DFT results

* hexagonal NbWS₂Se₂ [P6̄m2, No. 187], neutral vacant tungsten site, calculated in a cell of 24 atoms: r²SCAN DOS near EF (about ±0.4 eV) 0.681 states/eV per atom